formula & symmetry & system & functional & remark & result \\
\hline
IrSnSe4 & C2/m & -1.6% biaxial strain in the (100) plane & DFT (r2SCAN) & - & near-Fermi-level density of states (DOS, window half-width ≈ 0.2 eV) 0.635 states/eV per atom \\
VGe$_{2}$ & I4/mmm, No. 139 & +5.4% shear, axes [001] and [110] & HSE12s+SOC & - & near-Fermi-level density of states (DOS, window half-width ≈ 0.2 eV) 0.328 states/eV per atom; average Fermi velocity 6.247 10⁵ m/s; elastic strain energy 20.86 meV per atom; σ$_{shear}$ 8.822 GPa \\
SrAg$_{2}$Al$_{2}$ & I4/mmm, No. 139 & - & WC & - & near-Fermi-level density of states (DOS, window half-width ≈ 0.2 eV) 0.492 states/eV per atom \\
ZrNbCr4 & F-43m & - & DFT (PBEsol) & - & near-Fermi-level density of states (DOS, window half-width ≈ 0.2 eV) 0.657 states/eV per atom \\
In$_{3}$RhGa$_{2}$ & Immm, No. 71 & lattice fixed to that of Mg$_{3}$RhGa$_{2}$ & hybrid DFT (HSE06) & doubtful: it relaxed to a cell whose proportions differ from the given one's by over 8% & near-Fermi-level density of states (DOS, window half-width ≈ 0.2 eV) 0.309 states/eV per atom \\
TiV$_{2}$TaSi$_{4}$ & Pmm2, No. 25 & - & DFT (LDA) & - & near-Fermi-level density of states (DOS, window half-width ≈ 0.2 eV) 0.513 states/eV per atom \\
AgInTe$_{2}$ & R3m, No. 160 & - & vdW-DF-cx & - & near-Fermi-level density of states (DOS, window half-width ≈ 0.2 eV) 0.187 states/eV per atom; average Fermi velocity 3.486 10⁵ m/s; shear modulus (VRH average) 7.92 GPa; polycrystalline Young's modulus (Hill) 22.39 GPa; elastic modulus C$_{11}$ 61.24 GPa; elastic modulus C$_{12}$ 50.27 GPa \\
Ca$_{3}$AuSn$_{2}$ & P4/mmm, No. 123 & - & BEEF-vdW & - & near-Fermi-level density of states (DOS, window half-width ≈ 0.2 eV) 0.484 states/eV per atom \\
BaCo2Si2 & I4/mmm & - & DFT (r2SCAN) & - & near-Fermi-level density of states (DOS, window half-width ≈ 0.2 eV) 0.322 states/eV per atom; shear modulus (VRH average) 53.50 GPa; polycrystalline Young's modulus (Hill) 130.6 GPa; elastic modulus C$_{11}$ 173.7 GPa; elastic modulus C$_{12}$ 53.01 GPa; elastic modulus C$_{13}$ 50.21 GPa \\
Mn$_{3}$Sn$_{2}$Al & Cmmm, No. 65 & - & DFT (PBEsol) & not the ground state & near-Fermi-level density of states (DOS, window half-width ≈ 0.2 eV) 0.761 states/eV per atom; shear modulus (VRH average) 48.21 GPa; polycrystalline Young's modulus (Hill) 125.8 GPa; maximum local spin moment 2.405 μ_B; ν (Hill average) 0.304; longitudinal acoustic velocity (polycrystalline average) 4.660 km/s \\
CdPtSn & F$\bar{4}$3m, No. 216 & - & DFT (LDA) & - & near-Fermi-level density of states (DOS, window half-width ≈ 0.2 eV) 0.390 states/eV per atom; average Fermi velocity 10.76 10⁵ m/s; shear modulus (VRH average) 26.29 GPa; polycrystalline Young's modulus (Hill) 73.48 GPa; elastic modulus C$_{11}$ 151.2 GPa; elastic modulus C$_{12}$ 103.7 GPa \\
SrZn$_{2}$AgGa & I4mm, No. 107 & - & rev-vdW-DF2 & - & near-Fermi-level density of states (DOS, window half-width ≈ 0.2 eV) 0.487 states/eV per atom \\
Sc2TiAlO & P4/mmm & - & hybrid DFT (HSE06) & - & near-Fermi-level density of states (DOS, window half-width ≈ 0.2 eV) 0.505 states/eV per atom; shear modulus (VRH average) 74.30 GPa; polycrystalline Young's modulus (Hill) 185.6 GPa; elastic modulus C$_{11}$ 209.1 GPa; elastic modulus C$_{12}$ 45.91 GPa; elastic modulus C$_{13}$ 89.20 GPa \\
VTaNb & P3m1, No. 156 & - & PBEsol+SOC & - & near-Fermi-level density of states (DOS, window half-width ≈ 0.2 eV) 1.537 states/eV per atom; average Fermi velocity 2.951 10⁵ m/s \\
RhCu$_{2}$ & P$\bar{6}$2m, No. 189 & - & DFT (LDA) & - & near-Fermi-level density of states (DOS, window half-width ≈ 0.2 eV) 0.995 states/eV per atom; maximum local spin moment 0.000 μ_B \\
Cu$_{2}$Ga & P$\bar{3}$m1, No. 164 & - & MS-PBEl & doubtful: this method may have relaxed the cell to another structure than the given one & near-Fermi-level density of states (DOS, window half-width ≈ 0.2 eV) 0.192 states/eV per atom \\